Computed values

| Formula | Space group | System | Functional | Remark | Result | measured |
|---|---|---|---|---|---|---|
| rhombohedral CaHgO₂ | R3̄m, no. 166 | - | HSE | - | formation energy from the elements -1.77 eV per atom | - |
| tetragonal VGaAl₂ | P4/nmm, no. 129 | - | r²SCAN | - | formation energy from the elements -0.29 eV per atom | - |
| tetragonal ThIr₂Si₂ | P4/nmm, no. 129 | - | r²SCAN, from the Fermi surface | - | directionally averaged Drude plasma energy 3.52 eV | - |
| orthorhombic In₂IBr | Pmma, no. 51 | - | a fit to the RPA's screening (on r²SCAN's bands) | - | inverse range of the dielectric screening 1.12 Å⁻¹ | - |
| TlPo | Fm-3m | - | r²SCAN | - | magnetic moment per atom 0.00 μB per atom | - |
| monoclinic V₄WO₁₃ | Pm, no. 6 | - | HSE | - | calculated electronic band gap 2.72 eV | - |
| rhombohedral Mg₂Pd₅HgPb₂ | R3m, no. 160 | - | r²SCAN | - | magnetic moment per atom 0.00 μB per atom | - |
| Cd3SbI3 | Pm | - | r²SCAN+rVV10, averaged at 300 K | - | direction-averaged hole mass 0.34 m0 | - |
| rhombohedral LiMg₂Ga₂ | R3̄m, no. 166 | wavelength: 250, thickness: 10 | PBEsol, for the best-conducting or the mean polarisation | - | energy of the lowest-lying plasmon mode for the most conducting or the mean polarization 12.38 eV | - |
| tetragonal Ca₄Cd₂In₂Te | I4/mmm, no. 139 | wavelength: 800, thickness: 10 | GGA-PBE | - | plasma energy (minimum over polarisation directions) 1.69 eV; reflectivity at 800 nm 71 %; localised surface plasmon Q factor (−ε_1/ε_2) for 800 nm light 0.61; CIELAB lightness 82; a* 4; color coordinate b* 4 | - |
| cubic LiTiIr₂ | Fm3̄m, no. 225 | - | PBEsol, harmonic | - | minimum PBEsol ω_opt at Γ (< 0 if imaginary) 151 cm-1; highest zone-centre vibrational frequency in PBEsol neglecting LO–TO splitting 479 cm-1; min ω_ph(q) over cell-doubling q (PBEsol, < 0 if imaginary) 93 cm-1; PBEsol frequency of the most unstable phonon mode (negative, or 0 if no mode is unstable) 0 cm-1; maximum lattice vibrational frequency at the PBEsol level 483 cm-1; average phonon wavenumber in GGA-PBEsol 241 cm-1 | - |
| tetragonal K₂NaMgP | P4/nmm, no. 129 | - | r²SCAN+rVV10 | - | average volume per atom 35.0 Å³ per atom | - |
| ZnBeF4 | I41/a | - | r²SCAN | - | shear modulus 25.5 GPa; Young's modulus (Y) 69.2 GPa | - |
| hexagonal MoP₂Se₂ | P6₃/mmc, no. 194 | - | r²SCAN+D4 | - | m_e* 0.40 m0 | - |
| tetragonal PbWO₄ | - | - | HSE06, of the electrons alone, at long wavelengths | - | birefringence magnitude 0.051; refr. index 2.060 | size of the birefringence = 0.08 (stolzite, at 589 nm), refractive index = 2.2 (at emission maximum, 420-425 nm) |
| orthorhombic TiWB₄ | Immm, no. 71 | - | r²SCAN | - | calculated electronic band gap 0.00 eV | - |
| tetragonal Y₄PSe₃ | I4/mmm, no. 139 | - | r²SCAN | - | D_calc 5.47 g/cm3; energy relative to the most stable decomposition products 17 meV per atom; cohesive energy per atom 5.46 eV per atom; density of states at the Fermi energy 0.37 per eV per atom | - |
| tetragonal LaOsSi₃ | I4mm, no. 107 | - | PBEsol, Reuss's bound at 300 K | - | B_R (300 K, PBEsol) 124 GPa | - |
| CsPbF3 | R3c | - | r²SCAN | - | ε_∞ (r2SCAN) 2.83 | - |
| rhombohedral Rb₃TbF₆ | R3, no. 146 | - | HSE | 4f levels left out | calculated electronic band gap 8.21 eV | - |
| MgZn5O6 | Cm | temperature: 300, bands: hse06, carriers: electrons, doping: 19 | r²SCAN's bands fitted to HSE06's (without spin-orbit coupling) | - | HSE06 band gap of the band structure used 2.81 eV | - |
| MoO3·H2O | Cmc21 | - | r²SCAN+rVV10 | - | calculated electronic band gap 2.68 eV | - |
| cubic Ba₂MgMoO₆ | Fm3̄m, no. 225 | temperature: 300 | Boltzmann equation in r²SCAN+U | - | κ_l,avg at room temperature from r²SCAN+U 7.10 W/(m K); lowest directional κ_L at room temperature (r2SCAN+U, phonon BTE) 7.10 W/(m K); lattice thermal conductivity anisotropy κ_max/κ_min at room temperature (r2SCAN+U, BTE) 1.00; mode-averaged phonon linewidth normalized by frequency at room temperature in r2SCAN with a Hubbard U correction 1.8 %; proportion of κ_lat due to intermode phonon tunnelling at room temperature (Boltzmann transport, r²SCAN+U) 4 % | - |
| tetragonal CaYPS | P4/mmm, no. 123 | - | HSE | - | calculated electronic band gap 0.47 eV | - |
| Pt4B | R3c | - | a learned potential, on a structure that the potential relaxed and DFT didn't | - | equilibrium volume V_0 from ML force field relaxation only (no DFT relaxation) 13.80 Å³ per atom; MLFF formation energy E_form of the MLFF-optimised structure without DFT re-optimisation -0.059 eV per atom; ΔE_MLIP vs. competing phases (MLIP-relaxed, not DFT-relaxed) 65 meV per atom | - |
| trigonal K₄HgC₁₆ | P3̄m1, no. 164 | wavelength: 633, thickness: 10 | GGA-PBEsol | - | plasma energy (minimum over polarisation directions) 0.31 eV; ω_p,mid/ω_p,max (principal values) 1; energy width ΔE of the transparent range above the lowest plasmon resonance 0.59 eV; reflectivity at 633 nm 63 %; localised surface plasmon Q factor (−ε_1/ε_2) for 633 nm light 1.31; CIELAB lightness 66 | - |
| monoclinic Na₅Li₄Ta₃S₁₂ | P2/c, no. 13 | - | r²SCAN | - | average volume per atom 19.1 Å³ per atom | - |
| orthorhombic KTaN₂ | Pna2₁, no. 33 | - | r²SCAN | - | D_calc 5.56 g/cm3; energy relative to the most stable decomposition products -244 meV per atom; cohesive energy per atom 5.72 eV per atom | - |
| hexagonal Ca₂Cu₂I | P6̄m2, no. 187 | - | r²SCAN+rVV10, for the best-conducting or the mean polarisation | - | energy of the lowest-lying plasmon mode for the most conducting or the mean polarization 12.73 eV | - |
| tetragonal Na₂Li₃Hg₂Bi₅ | I4mm, no. 107 | - | r²SCAN+rVV10 | - | formation energy from the elements -0.32 eV per atom | - |
| BaMgAs2O7 | P21/c | gap: G0W0 | the Bethe-Salpeter equation (on r²SCAN's bands, from G0W0's gap) | - | calculated optical gap (first bright exciton, based on the G₀W₀ band gap) 6.04 eV | - |
| trigonal W₉Al₂Si | P3̄c1, no. 165 | - | r²SCAN | - | formation energy from the elements -0.08 eV per atom | - |